Calculations on ordered Hf0.25Ti0.75O2 (C2/m, No. 12) (biaxially strained by +2% in the (100) plane) with GFN1-xTB (tight binding) yield a direction-averaged hole mass m_h (harmonic mean) of 0.794 m_0, a strain energy of 5.757 meV atom⁻¹ and an average in-plane stress (tensile positive) of 4.754 GPa.
With PBEsol+D3, we obtain for ordered Ga0.75Al0.25N (Pm, No. 6) (at 20 gigapascals) an effective mass of electrons of 0.25 m_0.
Calculations on Ga2Se2Te (R-3m, No. 166) with DFT-LDA (remark: without LO-TO splitting) yield a highest phonon wavenumber at q = 0 (without LO–TO splitting) of 228 cm-1.
Calculations on TiVC2 (R-3m) with SevenNet-l3i5 (machine-learned potential) yield an atomic volume of 9.6 Å³/atom.